DFT results

Y12Ni6Pb in Im-3, no. 204 by r2SCAN -> electronic DOS at the Fermi energy 0.85 per eV per atom